{"formula": "Ca2PdGa3", "sg": "Fmmm", "xc": "r²SCAN", "field gradient Vzz (Pd) [×10²¹ V/m²]": 12.3, "field gradient's asymmetry (Pd)": 0.00, "quadrupole coupling size (Pd) [MHz]": 196, "highest NQR line (Pd) [MHz]": 58.7}
{"formula": "Tl2Ac2HfS6", "sg": "C2/m, monoclinic", "xc": "r²SCAN+rVV10", "mean Bader charge (Tl) [e]": 0.61, "mean Bader charge (Ac) [e]": 2.06, "mean Bader charge (Hf) [e]": 2.26, "mean Bader charge (S) [e]": -1.27}
{"formula": "CsTl2ScI6", "sg": "R3", "xc": "r²SCAN+rVV10", "field gradient Vzz (Cs) [×10²¹ V/m²]": 2.81, "field gradient's asymmetry (Cs)": 0.00, "quadrupole coupling size (Cs) [MHz]": 0.233, "highest NQR line (Cs) [MHz]": 0.050, "field gradient Vzz (Sc) [×10²¹ V/m²]": -0.24, "field gradient's asymmetry (Sc)": 0.00}
{"formula": "Li2AuIn", "sg": "F-43m, cubic", "case": "197Au Mössbauer spectrum", "xc": "r²SCAN", "quadrupole splitting (Au) [mm/s]": 0.00}
{"formula": "Mg2Rh3Ga5", "sg": "C2/c, monoclinic", "xc": "r²SCAN", "nearest neighbours (Rh–Ga) [Å]": 2.44, "nearest neighbours (Mg–Rh) [Å]": 2.75}
{"formula": "NaYZn(SO4)3", "sg": "R3c, rhombohedral", "xc": "HSE06", "calculated least direct gap [eV]": 6.63, "calculated band gap with spin-orbit coupling [eV]": 6.63}
{"formula": "C12H12N6O2", "sg": "P21/c, monoclinic", "xc": "r²SCAN+rVV10", "volume [Å³/atom]": 9.1}
{"formula": "TbRuAsO", "sg": "P4/nmm", "xc": "r²SCAN", "bulk modulus [GPa]": 116}
{"formula": "La3Pd4Ge2Si2", "sg": "Immm, orthorhombic", "xc": "r²SCAN", "elastic constant (C11) [GPa]": 124, "elastic constant (C12) [GPa]": 74.1, "elastic constant (C13) [GPa]": 86.9, "elastic constant (C22) [GPa]": 161, "elastic constant (C23) [GPa]": 90.3, "elastic constant (C33) [GPa]": 173}
{"formula": "Pd6In2Sb", "sg": "P-62m", "xc": "r²SCAN", "mean Bader basin volume (Pd) [Å³]": 17.6, "mean Bader basin volume (In) [Å³]": 15.7, "mean Bader basin volume (Sb) [Å³]": 16.5}
{"formula": "Pb2OI2", "sg": "C2/m, monoclinic", "xc": "r²SCAN+rVV10", "electrons per atom (filled shells, Pb 6s)": 1.9, "band centre from the valence band top (filled shells, Pb 6s) [eV]": -6.34, "electrons per atom (filled shells, Pb 6p)": 1.3, "band centre from the valence band top (filled shells, Pb 6p) [eV]": -2.57, "electrons per atom (filled shells, O 2p)": 4.9, "band centre from the valence band top (filled shells, O 2p) [eV]": -2.27}
{"formula": "Zr3NbZn2", "sg": "P4/mmm, tetragonal", "xc": "r²SCAN", "mean Bader charge (Zr) [e]": 0.95, "mean Bader charge (Nb) [e]": -0.74, "mean Bader charge (Zn) [e]": -1.06}
{"formula": "Zr6MnFe5", "sg": "Immm, orthorhombic", "xc": "r²SCAN", "bulk modulus [GPa]": 101}
{"formula": "BaBeH4", "sg": "P42/nmc", "xc": "HSE06", "calculated least direct gap [eV]": 4.17, "calculated band gap with spin-orbit coupling [eV]": 4.10}
{"formula": "cadmium tetrabromoaluminate (CdAl2Br8)", "sg": "C2/m, monoclinic", "xc": "r²SCAN+rVV10", "electrons per atom (filled shells, Cd 4d)": 10, "band centre from the valence band top (filled shells, Cd 4d) [eV]": -7.37, "electrons per atom (filled shells, Al 3p)": 1.6, "electrons per atom (filled shells, Br 4p)": 5.4, "band centre from the valence band top (filled shells, Br 4p) [eV]": -1.55}
{"formula": "RbOH·H2O", "sg": "P21/c", "xc": "r²SCAN", "r2SCAN gap without the coupling [eV]": 4.94}